When a sheet of InBCO is calculated with PBE (remark: doubtful), the IP is 7.69 eV.
We ran PW91 on Fe2SSe (space group P4/nmm) (+1.5% biaxial strain in the (001) plane) (remark: doubtful) and found that its N(E) within ~0.2 eV of E_F is 0.629 states/eV per atom.
We ran PBEsol on Co6 Ga6 Mg1 (space group P6/mmm) and found that its density is 7.934 g/cm3, its average nearest-neighbor distance ⟨d_NN⟩ is 2.463 Å, its a-axis length is 4.923 Å, its lattice constant c is 7.939 Å and its avg. 1NN shell distance (Ga site) is 2.497 Å.
When Al1 Bi2 Ga1 (space group P3m1) (-3% uniaxial strain along [0001]) is calculated with PBE, the calculated band gap is 0.00 eV.
When Bi2RuScO6 (space group R3) is calculated with WC, the calculated band gap is 0.00 eV.
When VSnS4 (space group P-3m1) is calculated with vdW-DF, the C44 is 5.74 GPa and the largest local spin magnetic moment μ_spin is 1.348 μB.
We ran PBE on Ni4 Zn1 (space group R-3m) (-0.8% uniaxial strain along [0001]) and found that its N(E) within ~0.2 eV of E_F is 1.411 states/eV per atom, its DOS spin polarization near E_F is -63.11 %, its largest local spin magnetic moment μ_spin is 0.620 μB, its E_strained − E_unstrained is 0.583 meV atom⁻¹ and its uniaxial stress (+ tensile, − compressive) is -2.179 GPa.
When InAlSe3 (space group C2/m) (+4.5% uniaxial strain along [100]) is calculated with PBEsol, the maximum first-shell bond length around indium is 2.716 Å and the average strain perpendicular to the loading direction is -1.526 %.
We ran r2SCAN on a two-dimensional structure of Se1 Te1 Ti1 (on the lattice of HfSeTe) and found that its CBM depth below vacuum is 5.02 eV.
When Al2 As1 P1 (space group Cm) is calculated with r2SCAN (remark: doubtful), the electron effective mass is 0.32 m0.
When a sheet of SnPtSe4 (+0.75% biaxial strain in its plane) is calculated with PBEsol, the E_strained − E_unstrained is 1.079 meV atom⁻¹ and the mean normal membrane stress (tension positive) is 0.635 N/m.
When a two-dimensional structure of Cl1 Co1 O1 is calculated with AM05, the work function is 5.45 eV.
We ran rev-vdW-DF2 on Li2Cu (space group R3m) and found that its average band velocity magnitude at E_F is 8.335 10⁵ m/s.
When Al6 Nb1 W1 (space group C2/m) is calculated with PET-OMat-S (machine-learned potential) (remark: without LO-TO splitting), the highest-frequency Γ mode without LO–TO splitting is 367 cm⁻¹.
We ran GFN1-xTB (tight binding) on Hf1 Nb1 Se8 W2 (space group Pmm2) (remark: doubtful: it relaxed to a cell whose proportions differ from the given one's by over 8%) and found that its N(E) within ~0.4 eV of E_F is 0.609 states/eV per atom.
We ran PBEsol on manganese monosilicide (space group P63/mmc) (started as wurtzite) and found that its net magnetization is 1.01 μB/atom. In experiments on MnSi (P213), the saturation moment per atom is 0.2 μB (magnetization measurement).
We ran PBE on Mn3 Si5 Sm2 (space group Ibam) and found that its volume is 15.9 Å³ per atom.
We ran PBE on Ga1 In2 P2 Sb1 (space group P3m1) and found that its a-axis length is 4.260 Å, its lattice constant c is 10.59 Å, its density is 4.822 g/cm3 and its average nearest-neighbor distance ⟨d_NN⟩ is 2.581 Å.
We ran PBE on Si3 Sn1 (space group P-4m2) (+3% biaxial strain in the (001) plane) and found that its volume is 24.7 Å³ per atom.
We ran PBE on HYO2 (space group Pmn21) and found that its lowest ω_opt(Γ) (< 0 if imaginary) is 114.1 cm⁻¹.
We ran PET-MAD-S 1.6 (machine-learned potential) on GaP (space group R-3m) and found that its B_0 is 77 GPa. In the lab, GaP (F-43m) shows a bulk modulus of 88.3 GPa.
When AgSnF6 (space group P-1) is calculated with PBEsol, the N(E) within ~0.2 eV of E_F is 0.735 states/eV per atom.
We ran PBEsol on GeSbCl (space group P3m1) and found that its N(E) within ~0.2 eV of E_F is 0.318 states/eV per atom and its average band velocity magnitude at E_F is 4.467 10⁵ m/s.
We ran PBE on K2FeCoSe4 (space group C2) (-1.2% biaxial strain in the (001) plane) and found that its N(E) within ~0.2 eV of E_F is 0.486 states/eV per atom, its DOS spin polarization near E_F is 80.72 %, its largest local spin magnetic moment μ_spin is 2.745 μB, its E_strained − E_unstrained is 0.939 meV atom⁻¹ and its average in-plane stress (σ_xx + σ_yy)/2 (tensile > 0) is -0.399 GPa.
When Mg3 O4 Zn1 (space group P4/mmm) is calculated with PBE+D3(BJ), the volume is 9.5 Å³ per atom.
When Cl8 In1 Ta1 (space group P2) is calculated with PBEsol (remark: doubtful), the electron effective mass is 2.16 m0.
We ran LDA on Ba1 O6 Sr1 Zr2 (space group I-42m) (remark: doubtful) and found that its harmonic mean of the directional hole effective masses is 2.461 m0.
We ran PBE on Ag1 Te1 Tl1 (space group Pnma) (+0.8% biaxial strain in the (001) plane) (remark: doubtful) and found that its harmonic mean of the directional hole effective masses is 0.603 m0.
When hexagonal diamond silicon (space group P63/mmc) is calculated with GFN1-xTB (tight binding), the C33 is 171.1 GPa, the C44 is 34.67 GPa, the Poisson's ratio from the Hill-averaged bulk and shear moduli is 0.271, the Vickers hardness H_V from an empirical formula is 6.773 GPa, the longitudinal wave velocity of the polycrystalline aggregate is 8.211 km s⁻¹ and the shear sound speed (polycrystalline) is 4.603 km s⁻¹. In experiments on Si (Fd-3m), the Vickers hardness is 11.7 GPa (175 g load), the longitudinal speed of sound is 8.43 km/s (approximate, anisotropic) and the transverse speed of sound is 5.35 km/s (298 K, isotropic average from elastic moduli). In experiments on Si (phase not stated), the Poisson's ratio is 0.22 (single crystal, listed for {111} silicon).
When Co2 Si3 Ta1 Zr2 (space group Cmc21) is calculated with PET-OMat-S (machine-learned potential), the formation energy per atom is -0.79 eV/atom.
When Ga3AlAs4 (space group P3m1) is calculated with LDA, the harmonic mean of the directional hole effective masses is 0.119 m0.
We ran AM05 on Cs2ZrI6 (space group Fm-3m) (+1.6% biaxial strain in the (001) plane, other dimensions held) and found that its calculated direct band gap is 1.745 eV.